DFT results

| Crystal | Symmetry | System | Functional | Remark | Result |
|---|---|---|---|---|---|
| adsorbed HBr on clean TaC(100) | - | coverage 0.78 per nm², reacted: split into Br (on Ta) and H (on Ta), 1 Br-H bond opened | r2SCAN+rVV10 | - | shortest bond from adsorbate Br to surface Ta 2.57 Å; shortest bond from adsorbate H to surface Ta 1.81 Å |
| diffusion of the pair of substitutional Mo and a vacancy on Al sites along the coincidence interface of Al3Sc(111) with O-terminated α-quartz SiO2(0001) | - | 3:4 surface unit cells, twist angle 30°, in-plane strain in SiO2 of 1.7% and 1.7% | RPBE | the same calculation in r2SCAN missed its lab check; an idealized interface; a lower structure may exist | migration barrier E_m, [10-1] direction 3.19 eV; migration barrier E_m, [-12-1] direction 3.19 eV; migration barrier along the easiest direction, referenced to bulk 1.28 eV; migration barrier in the easiest direction minus the bulk's, plus the segregation energy -0.78 eV |
| VN | P-6m2 | Bi on V's site | r2SCAN meta-GGA | - | Bi Bader charge 1.33 e; local magnetic moment on Bi 0 μB; trace of the relaxation volume tensor 12.8 Å^3; shortest bismuth-nitrogen distance 2.25 Å; shortest bismuth-vanadium distance 2.71 Å |
| a shorted capacitor of wurtzite Al0.67Sc0.33N (0001) between Mo(110) electrodes | - | 8 cation planes thick, ordered alloy with zigzag chains of the rarer cation, bcc Mo strained to fit the film, abrupt single-domain model, with 1/3 H added for each outermost cation at its top interface, at the top electrode | PBEsol with a finer k-mesh on r2SCAN+rVV10 geometries | the same calculation in r2SCAN+rVV10 missed its lab check; includes any change in the interface's bonding | change in electron Schottky barrier height on polarization reversal (P away from minus toward the electrode) -0.28 eV |